Simulation summary

O on C's site with added H near the interface of nitrided SiO2 on the polar faces of 4H-SiC (6.8 Å deep on the 4H-SiC side of interface 1, nitrided SiO2/Si-face 4H-SiC(0001)) was studied in TASK (remark: one site in one model; the passivant doesn't stay bonded at the defect; the same calculation in HSE06 missed its lab check), where its +3/+1 trap level above the valence band edge of 4H-SiC equals 0.04 eV, its +1/0 trap level above the valence band edge of 4H-SiC equals 2.75 eV and its 0/-1 trap level above the valence band edge of 4H-SiC equals 2.86 eV.